Calculated properties

PBEsol on HSE06 geometries gives the point defect Cu_Y in cubic Y2O3 (charge -1, spin 1/2, on the Y site with 6 O at a mean 2.28 Å, about C1 symmetry, nucleus: Cu with 4 O at 1.96 to 2.13 Å, part of the defect and with the most spin) (remark: not checked against measurements) a C_Q(⁶³Cu) of 55.4 MHz. hybrid DFT (HSE06) predicts that the N_O–Cu_i center in monoclinic HfO2 (space group No. 14) (charge +1, spin 1/2, on the O site with 3 Hf at a mean 2.08 Å, about C1 symmetry, nucleus: Cu with 1 N at 1.90 Å, 3 O at 1.94 to 1.95 Å and 2 Hf at 2.52 to 2.54 Å, part of the defect and with the most spin) (remark: not checked against measurements) has a C_Q(⁶³Cu) of -16.2 MHz and an EFG asymmetry parameter η of 0.71.